r²SCAN+rVV10 predicts that a slab model of the orthorhombic Pca21 ZrO₂ (101) surface (free-standing, 6 cation layers) (bulk P ∥ c, clean slab) (remark: not checked against measurements; includes the effect of the field from its faces' net charge; it may have no barrier to the lower form; only metastable) has a slab energy in excess of the bulk crystal divided by the total area of both surfaces of 2.054 J/m², a ΔE vs. bulk monoclinic (P21/c) of 827.0 meV per cation and a ΔE above the lowest-energy configuration found for the same film of 32 meV per cation.

PBEsol on r²SCAN+rVV10 geometries gives a free-standing (011) film of 8 cation layers cut from polar orthorhombic (Pmn21) HfO2 (indexed on a 3.4 × 5.1 × 3.8 Å cell, bare, faces named by its polarization as cut) (remark: not checked against measurements; the film left that phase as it relaxed, and what it became depends on the search; the phase may yet survive in DFT; a lower form may have been missed) a slab energy in excess of the bulk crystal divided by the total area of both surfaces of 0.668 J/m², a ΔE vs. bulk monoclinic (P21/c) of 228.3 meV per cation and a vacuum level (VL) offset of the +P face with respect to the −P face of 0.00 eV.

HSE06 on r²SCAN+rVV10 geometries gives a T-phase (P42/nmc) Hf₀.₅Zr₀.₅O₂ (110) film with 7 layers of metal ions and vacuum on both sides (pristine surface, alternating planes of hafnium and zirconium, indexed using lattice parameters 3.6, 3.6 and 5.2 Å) (remark: not checked against measurements; the film left that phase as it relaxed, and what it became depends on the search) a slab energy in excess of the bulk crystal divided by the total area of both surfaces of 1.111 J/m², a ΔE vs. bulk monoclinic (P21/c) of 384.5 meV per cation and a magnitude of the vacuum potential step across the slab of 0.11 eV.